First-principles data

HSE06 on r²SCAN+rVV10 geometries gives indium-doped zinc blende AlN, 33.3 at.% on the cation sublattice (0 GPa, Al32In16N48 quasirandom supercell, single configuration) (remark: not checked against measurements) an energy relative to the wurtzite phase of 22.8 meV per formula unit.
LDA predicts that ZB Al0.67Sc0.33N:Ca (Ca on 6.25% of cation sites, compensating V_N on 2.08% of N sites) (0 GPa, Al29Sc16Ca3N47 quasirandom supercell, single configuration) (remark: not checked against measurements) has an energy relative to the wurtzite phase of 140.2 meV per formula unit.
r²SCAN+rVV10 gives layered hexagonal GaN alloyed with Sc (50% of the cation sublattice), flat layers imposed (0 GPa, Ga24Sc24N48 quasirandom supercell, single configuration) (remark: not checked against measurements) an energy relative to the wurtzite phase of 78.7 meV per formula unit.
PBEsol predicts that Sr-doped rocksalt ZnO with 16.7% of the cation sites substituted (0 GPa, Zn40Sr8O48 quasirandom supercell, single configuration) (remark: the same calculation in r2SCAN+rVV10 missed its lab check) has an energy relative to the wurtzite phase of 173.0 meV per formula unit.
LDA predicts that zinc blende AlN with Ca on 8.33% of the cation sites and Ti on 8.33% of the cation sites (stress-free, one quasi-random Al40Ca4Ti4N48 cell) (remark: not checked against measurements) has an energy relative to the wurtzite phase of 49.3 meV per formula unit.
r2SCAN predicts that zinc blende GaN with Sc on 16.7% of the cation sites (stress-free, one quasi-random Ga40Sc8N48 cell) (remark: not checked against measurements) has an energy relative to the wurtzite phase of 34.4 meV per formula unit.
HSE06 on r²SCAN+rVV10 geometries gives layered hexagonal (held flat) GaN with Er on 8.33% of the cation sites (stress-free, one quasi-random Ga44Er4N48 cell) (remark: not checked against measurements) an energy relative to the wurtzite phase of 419.8 meV per formula unit.
LDA gives rock salt AlN with Mg on 4.17% of the cation sites and O on 4.17% of the anion sites (stress-free, one quasi-random Al46Mg2N46O2 cell) (remark: the same calculation in r2SCAN+rVV10 missed its lab check) an energy relative to the wurtzite phase of 171.7 meV per formula unit.